Computed values

Formula, Space group, Case, Functional, Remark, Result
hexagonal TaN, P-6m2, "Pd impurity, element-rich limits at μi = μi(pure element) or where a vacancy formation energy reaches zero, other compounds neglected", optB86b-vdW on r²SCAN geometries, not checked against measurements, "equilibrium activation energy for diffusion by the interstitial mechanism, relative to its most stable site (Ta-rich limit) 10.05 eV; equilibrium activation energy for diffusion by the interstitial mechanism, relative to its most stable site (N-rich limit) 12.71 eV"
tetragonal Ti2N, P4_2/mnm, "Re impurity, element-rich limits at μi = μi(pure element) or where a vacancy formation energy reaches zero, other compounds neglected", PBEsol on r²SCAN geometries, "not checked against measurements; a lower, disordered structure isn't counted; this route is in doubt", "equilibrium activation energy for diffusion by the interstitial mechanism, relative to its most stable site (Ti-rich limit) 4.44 eV; equilibrium activation energy for diffusion by the interstitial mechanism, relative to its most stable site (N-rich limit) 6.65 eV"
tetragonal MoSi2, I4/mmm, "Mg impurity, element-rich limits at μi = μi(pure element) or where a vacancy formation energy reaches zero, other compounds neglected", RPBE on r²SCAN geometries, not checked against measurements; may not be converged with the cell's size; this route is in doubt, "equilibrium activation energy for diffusion by the interstitial mechanism, relative to its most stable site (Mo-rich limit) 6.96 eV; equilibrium activation energy for diffusion by the interstitial mechanism, relative to its most stable site (Si-rich limit) 6.27 eV"
hexagonal NbSi2, P6_222, "Rh impurity, element-rich limits at μi = μi(pure element) or where a vacancy formation energy reaches zero, other compounds neglected", r2SCAN meta-GGA, not checked against measurements, "equilibrium activation energy for diffusion by the interstitial mechanism, relative to its most stable site (Nb-rich limit) 3.29 eV; equilibrium activation energy for diffusion by the interstitial mechanism, relative to its most stable site (Si-rich limit) 4.17 eV"
Ta4N5, I4/m, "dissolved Ru, rich limits set by the pure elements or spontaneous vacancies, ignoring other compounds", r2SCAN meta-GGA, not checked against measurements; this route is in doubt, "equilibrium activation energy for diffusion by the interstitial mechanism, relative to its most stable site (Ta-rich limit) 5.83 eV; equilibrium activation energy for diffusion by the interstitial mechanism, relative to its most stable site (N-rich limit) 5.85 eV"
cubic Mo3Si, Pm-3n, "Ru impurity, element-rich limits at μi = μi(pure element) or where a vacancy formation energy reaches zero, other compounds neglected", PBEsol on r²SCAN geometries, not checked against measurements, "equilibrium activation energy for diffusion by the interstitial mechanism, relative to its most stable site (Mo-rich limit) 7.10 eV; equilibrium activation energy for diffusion by the interstitial mechanism, relative to its most stable site (Si-rich limit) 7.49 eV"
cubic ZrN, Fm-3m, "Re impurity, element-rich limits at μi = μi(pure element) or where a vacancy formation energy reaches zero, other compounds neglected", PBEsol on r²SCAN geometries, not checked against measurements, "equilibrium activation energy for diffusion by the interstitial mechanism, relative to its most stable site (Zr-rich limit) 7.08 eV; equilibrium activation energy for diffusion by the interstitial mechanism, relative to its most stable site (N-rich limit) 10.06 eV"
MoP, P-6m2, "dissolved Be, rich limits set by the pure elements or spontaneous vacancies, ignoring other compounds", r2SCAN meta-GGA, not checked against measurements, "equilibrium activation energy for diffusion by the interstitial mechanism, relative to its most stable site (Mo-rich limit) 3.06 eV; equilibrium activation energy for diffusion by the interstitial mechanism, relative to its most stable site (P-rich limit) 2.08 eV"
orthorhombic TiSi2, Cmcm, "Fe impurity, element-rich limits at μi = μi(pure element) or where a vacancy formation energy reaches zero, other compounds neglected", RPBE on r²SCAN geometries, not checked against measurements; this route is in doubt, "equilibrium activation energy for diffusion by the interstitial mechanism, relative to its most stable site (Ti-rich limit) 3.94 eV; equilibrium activation energy for diffusion by the interstitial mechanism, relative to its most stable site (Si-rich limit) 3.71 eV"
trigonal Nb2N, P-31m, "Au impurity, element-rich limits at μi = μi(pure element) or where a vacancy formation energy reaches zero, other compounds neglected", optB86b-vdW on r²SCAN geometries, "not checked against measurements; a lower, disordered structure isn't counted; this route is in doubt", "equilibrium activation energy for diffusion by the interstitial mechanism, relative to its most stable site (Nb-rich limit) 4.26 eV; equilibrium activation energy for diffusion by the interstitial mechanism, relative to its most stable site (N-rich limit) 5.84 eV"
Ta, P42/mnm, dissolved Zn, optB86b-vdW on r²SCAN geometries, the same calculation in r2SCAN missed its lab check, "equilibrium activation enthalpy of interstitial diffusion, with its most stable site as the zero of energy 3.66 eV"
orthorhombic IrSi, Pnma, "Re impurity, element-rich limits at μi = μi(pure element) or where a vacancy formation energy reaches zero, other compounds neglected", PBEsol on r²SCAN geometries, not checked against measurements, "equilibrium activation energy for diffusion by the interstitial mechanism, relative to its most stable site (Ir-rich limit) 3.80 eV; equilibrium activation energy for diffusion by the interstitial mechanism, relative to its most stable site (Si-rich limit) 5.26 eV"
trigonal Ta2C, P-3m1, "Sb impurity, element-rich limits at μi = μi(pure element) or where a vacancy formation energy reaches zero, other compounds neglected", optB86b-vdW on r²SCAN geometries, not checked against measurements, "equilibrium activation energy for diffusion by the interstitial mechanism, relative to its most stable site (Ta-rich limit) 7.41 eV; equilibrium activation energy for diffusion by the interstitial mechanism, relative to its most stable site (C-rich limit) 8.41 eV"
WSi2, I4/mmm, "dissolved V, rich limits set by the pure elements or spontaneous vacancies, ignoring other compounds", RPBE on r²SCAN geometries, not checked against measurements; may not be converged with the cell's size; this route is in doubt, "equilibrium activation energy for diffusion by the interstitial mechanism, relative to its most stable site (W-rich limit) 7.62 eV; equilibrium activation energy for diffusion by the interstitial mechanism, relative to its most stable site (Si-rich limit) 8.53 eV"